Formula; Symmetry; System; Theory; Remark; Energy of formation [eV]
Ir2PdSi2; P4/mbm; neutral Si vacancy, 40-atom cell, from the pure elements; r2SCAN; -; 2.19
Ti5Al2CN2; R-3m; neutral N vacancy, 40-atom cell, from the pure elements; PET-OMat-S (machine-learned potential); -; 3.57
Mo15 Ta1; Pm-3m; neutral V(Mo) (site 1 of 4), 32-atom cell, Ta-rich; r2SCAN; -; 3.58
O8 Sc1 Ta2 Y1; P2; neutral V(Ta) (site 2 of 2), 24-atom cell, from the pure elements; PBEsol; -; 17.67
Al5 As8 Ga3; Pmm2; neutral Ga(Al) (site 2 of 4), 64-atom cell, from the pure elements; HSE06; doubtful: it includes the strain energy of another functional's geometry; 0.34
CuFe2Ge2; Pmma; neutral Cu vacancy, 30-atom cell, from the pure elements; PBEsol; doubtful; 0.71
Bi2 Ca1 O6 Zr1; R3; neutral Ca(i), 30-atom cell, from the pure elements; PBEsol; -; 0.09
As1 Ga2 In1 N2; P3m1; neutral V(N) (next to 4 Ga), 48-atom cell, from the pure elements; r2SCAN; doubtful; 1.40
Cr1 Ga1 Pd14; P4/mmm; neutral V(Pd) (site 2 of 5), 32-atom cell, from the pure elements; HSE06; doubtful: it includes the strain energy of another functional's geometry; 1.28
Bi2 Cs1 Mg2 Rb1; P4mm; neutral Rb(Cs), 48-atom cell, from the pure elements; r2SCAN+D4; doubtful: it includes the strain energy of another functional's geometry; 0.06
O12 Sr4 Ta1 Ti3; Im-3m; neutral V(O) (next to 1 Ta and 1 Ti), 40-atom cell, from the pure elements; BEEF-vdW; doubtful: it includes the strain energy of another functional's geometry; 6.20
Lu2 O7 Si2; P2_1/m; neutral V(O) (site 1 of 5), 44-atom cell, from the pure elements; SevenNet-0 (machine-learned potential); -; 6.18